Simulation summary

compound, space group, system, method, remark, result
ordered Hf0.5Zr0.5O2, "P-1, No. 2", "Mg_Hf, atomically ordered alloy", r2SCAN, this charge state isn't settled, "distance from the Mg atom to its nearest neighbour, O (charge +1) 2.05 Å; displacement of the Mg atom from the lattice site (charge +1) 0.36 Å"
ferroelectric LiNbO3, -, Mg_Nb, DD-RSH-CAM, -, "distance from the Mg atom to its nearest neighbour, O (charge -3) 2.03 Å; displacement of the Mg atom from the lattice site (charge -3) 0.07 Å"
wurtzite BeO, -, Mg_Be, DD-RSH-CAM, this charge state isn't settled, "distance from the Mg atom to its nearest neighbour, O (charge +2) 1.81 Å; displacement of the Mg atom from the lattice site (charge +2) 0.61 Å; distance from the Mg atom to its nearest neighbour, O (charge +1) 1.86 Å; displacement of the Mg atom from the lattice site (charge +1) 0.07 Å; distance from the Mg atom to its nearest neighbour, O (charge 0) 1.85 Å; displacement of the Mg atom from the lattice site (charge 0) 0.05 Å"
sinoite (Si2ON2), -, Mg_i, HSE06, the guest may have taken a host atom's site; this charge state isn't settled, "distance from the Mg atom to its nearest neighbour, O (charge -3) 1.85 Å; distance from the Mg atom to its nearest neighbour, O (charge -4) 1.86 Å"
rutile GeO2, -, Mg_i, r2SCAN, -, "distance from the Mg atom to its nearest neighbour, O (charge +2) 1.84 Å"